First-principles data

[WC] SnCdHg2Se4 [I-42m] (remark: doubtful: it includes the strain energy of another functional's geometry): energy of mixing from SnHg3Se4 and SnCd3Se4 in the I-42m structure = 2.077 meV/atom